YScN2 [C2/m], (010) surface, 8.3 Å film by DFT (PBEsol) -> surface energy σ 2.53 J/m²
HfSiO4(010) surface [Cmmm], 6.5 Å film by BLYP (remark: doubtful: it includes the strain energy of another functional's geometry) -> surface energy σ 0.73 J/m²